Calculated properties

[HSE06] CsCoF3 (cesium cobalt fluoride) (C2/m): computed E_gap = 4.82 eV
[r2SCAN+U+rVV10] CrF5 (chromium fluoride) (Pbcm): m*_DOS (electrons) = 26 m_0, conduction band effective density of states Nc at 300 K = 3.4e+21 cm^-3, separation between the lowest conduction band and the next one of the same spin = 0.00 eV, mh = 14 m_0, m*_DOS,h = 21 m_0, valence band effective density of states Nv at 300 K = 2.4e+21 cm^-3
[r2SCAN+rVV10] C10H8N4O14SYb2 (C2/c): VBM offset between the two spin channels = 0.02 eV, E_CBM(opposite spin) − E_CBM = 2.93 eV
[r2SCAN+rVV10 shifted to the HSE06 gap] Tl6I5Br (C2/m): static index of refraction (electronic only) = 2.37, high-frequency relative permittivity = 5.62, index of refraction n for 589 nm light = 2.56, Δn (long-wavelength limit) = 0.009, birefringence value (Δn) at λ = 589 nm = 0.012, threshold energy for direct absorption of 1 per micrometer = 2.68 eV